Calculated properties

crystal & space group & method & remark & mixing energy relative to Ba2SnSb2 and Ca2SnSb2 in the Immm structure [meV per atom] \\
\hline
monoclinic BaCa3Sn2Sb4 & C2 & HSE06 & doubtful: it includes the strain energy of another functional's geometry & 24.59 \\